Computed values

crystal & symmetry & system & functional & remark & result & experiment \\
\hline
Pt5S8Se2 & P-3m1 & at 0.5 GPa & HSE06+D3 & - & calculated smallest direct gap 1.456 eV & - \\
TaTiCo$_{3}$Cu & R3m & +1.6% uniaxial strain along [0001] & r²SCAN+SOC & - & volume per atom 12 Å³/atom & - \\
YInSe3 & R3m & - & r²SCAN+D3(BJ) & - & volume per atom 29 Å³/atom & - \\
Cu$_{7}$Sn & Fm$\bar{3}$m & - & WC & - & DOS near E$_{F}$ (about ±0.2 eV) 0.303 states/eV per atom & - \\
Pd$_{2}$Pt$_{6}$In & Imm2 & +2.25% biaxial strain in the (100) plane & OFR2 & - & DOS near E$_{F}$ (about ±0.2 eV) 1.010 states/eV per atom & - \\
Ag$_{2}$InAlSSe$_{3}$ & P1 & - & PET-OMAD-S (machine-learned potential) & without LO-TO splitting & highest-frequency Γ mode without LO–TO splitting 400 cm⁻¹ & - \\
Mg$_{3}$CdZn$_{2}$Se$_{6}$ & Cm & - & PET-MAD-S 1.6 (machine-learned potential) & without LO-TO splitting & highest-frequency Γ mode without LO–TO splitting 311 cm⁻¹ & - \\
Ba3Pb2Nb4O15 & P3m1 & - & DFT (LDA) & doubtful: it includes the strain energy of another functional's geometry & ΔH$_{f}$ -2.9 eV/atom & - \\
PbZnS$_{2}$ & P3m1 & - & HSE06@PBE & - & calculated smallest direct gap 2.316 eV & - \\
molybdenum diselenide & R$\bar{3}$m & - & DFT (LDA) & - & volume per atom 19 Å³/atom & - \\
CdGaSbTe & R3m & - & DFT-HSE06 & - & calculated bandgap energy 0.6 eV & - \\
Cr$_{3}$Ge & Pm$\bar{3}$n & +1% uniaxial strain along [111], other dimensions held & DFT (LDA) & - & calculated bandgap energy 0.0 eV & unstrained Cr3Ge (A15, Pm-3n): band gap = 0 eV (a metal, no gap) \\